HSEsol run on Co2PdPtNi5 (P1) finished: net spin moment = 1.01 μB/atom
MS-PBEl run on MgZr₃Pt₂ (No. 123) finished: cell volume per atom = 19.3 Å^3/atom